DFT results

formula  space group  functional  result
Ba₂BiInO₆  Fm3̄m, No. 225  r²SCAN  In 5s PDOS per atom integrated over occupied states 0.5; occupied In 5s band center relative to the valence band maximum -5.48 eV; In 5p PDOS per atom integrated over occupied states 0.7; occupied In 5p band center relative to the valence band maximum -3.20 eV; O 2p PDOS per atom integrated over occupied states 5.1; occupied O 2p band center relative to the valence band maximum -1.46 eV
Zr2V12P7  P-6  r²SCAN  Zr 4d PDOS per atom integrated over occupied states 3.2; zirconium 4d band centre (filled states only, Fermi level at zero) -3.04 eV; V 3d PDOS per atom integrated over occupied states 4.1; vanadium 3d band centre (filled states only, Fermi level at zero) -2.20 eV; P 3p PDOS per atom integrated over occupied states 3.7; phosphorus 3p band centre (filled states only, Fermi level at zero) -5.03 eV